DFT results

InAl2SnS6 (C2/c) by r2SCAN meta-GGA -> electron occupation of the 5s subshell per indium atom 0.9, occupied In 5s band center relative to the Fermi level -7.30 eV, electron occupation of the 5p subshell per indium atom 1.5, electron occupation of the 3p subshell per aluminum atom 1.6, electron occupation of the 5s subshell per tin atom 1.5, occupied Sn 5s band center relative to the Fermi level -6.67 eV
TlCdO(AsO4) (C2/c) by r2SCAN shifted to the HSE06 gap -> calculated E_onset − Eg 0.84 eV, photon energy hν at the 10 per micron onset of direct absorption 4.19 eV, direct-transition absorption coefficient α(589 nm) 0.00 per μm, ideal solar cell efficiency for a 0.5 μm thick absorber with direct absorption only 2.7 %